- the reaction CH3CH2I* → CH2CH2I* + H* on Rh(111) precovered with 3.0 PF3 per nm², 1.01 nm² cell: harmonic transition-state theory on optB88-vdW//rev-vdW-DF2 (remark: the same calculation in rev-vdW-DF2 missed its lab check on clean surfaces' barriers; an adsorbed state may be short-lived; further bonds break past the saddle) log10 of the reverse rate constant in s⁻¹ at 300 °C, per site at unit coverages 9.0
- monoclinic HfO2 in P21/c, Sc on Hf's site next to a vacancy of O, charge +2, spin 1/2, on the O site with 3 Hf at a mean 2.08 Å, about C1 symmetry, nucleus: Hf with 7 O at 2.04 to 2.26 Å, 4.61 Å from the atom with the most spin: HSE06 (remark: the isotropic part lacks core polarization) ¹⁷⁷Hf isotropic hyperfine parameter a_iso 3.06 MHz, axial part (A∥ − A_iso)/2 of the ¹⁷⁷Hf hyperfine tensor 1.20 MHz
- F-bearing amorphous Al2O3, rearranged, one impact of a neutral 25 eV Ar atom, normally incident, aimed 1.32 Å from F at height 0.7 Å and 1.45 Å from Al at depth 0.5 Å, substrate temperature 0 K, depths relative to the highest substrate atom, negative above it: r2SCAN molecular dynamics (remark: one trajectory, not a mean; a learned potential made the glass) depth z of the projectile 1.2 fs into the simulation -3.64 Å, depth z of the projectile 7.1 fs into the simulation -2.99 Å, depth z of the projectile 13 fs into the simulation -2.35 Å, depth z of the projectile 19 fs into the simulation -1.72 Å, depth z of the projectile 25.5 fs into the simulation -1.13 Å, depth z of the projectile 32.5 fs into the simulation -0.56 Å
- reaction Ru(cod)(CO)3* → Ru(CO)3* + cod* on Ru(0001) precovered with 7.5 O per nm², 1.59 nm² cell, cod: 1,5-cyclooctadiene: RPBE//rev-vdW-DF2 (remark: the barrier may be far too high, as the path may not begin at the reactant's lowest pose; only an estimate, as no saddle converged) apparent activation barrier, referenced to the gas-phase reactant 0.83 eV, ΔETS relative to the clean surface (gas-phase reference for both) -0.05 eV
- CdMg3Te4 in #215, interstitial K, alloy with an ordered atomic arrangement: r2SCAN+rVV10 net atomic charge of K from Bader analysis, defect charge state +1 0.68 e
- isolated TiO2(101) slab of 6 cation layers cleaved from bulk anatase (I41/amd), 2×1 cell, bare, doped with 1 N for O and 1 F for O per 39 Å² cell, dopants in the second cation layer: r2SCAN+rVV10 (remark: not checked against measurements) mean bond-vector displacement upon doping in cation plane 1 from the face nearest the dopants 0.06 Å, mean bond-vector displacement upon doping in cation plane 2 from the face nearest the dopants 0.12 Å, mean bond-vector displacement upon doping in cation plane 3 from the face nearest the dopants 0.06 Å, mean bond-vector displacement upon doping in cation plane 4 from the face nearest the dopants 0.03 Å, mean bond-vector displacement upon doping in cation plane 5 from the face nearest the dopants 0.01 Å, mean bond-vector displacement upon doping in cation plane 6 from the face nearest the dopants 0.01 Å
- Sb_6 on bare Ge(100)-p(2×2) with tilted (buckled) dimers, most stable cluster geometry obtained, surface reaction not included: r2SCAN+rVV10 (remark: this method missed its lab check; may include a change of the surface itself; the intact adatom is only metastable) −E_form per atom of the adsorbed cluster, relative to isolated adatoms (positive = stable) 0.59 eV, E_detach (one atom to an isolated adatom) 1.27 eV
- aqueous-phase ligand exchange [Co(H2O)6]²⁺ + C7H5O2⁻ → [Co(C7H5O2)(H2O)5]⁺ + H2O, ligand, in any protonation state: benzoate: PBE0-D3(BJ)/SMD//B3LYP-D4 with 12 explicit outer waters (remark: the same calculation in ωB97M-V/SMD missed its lab check; the method's mean absolute error on like measurements is 3.3 log units) log₁₀ K_bind (25 °C) 5.3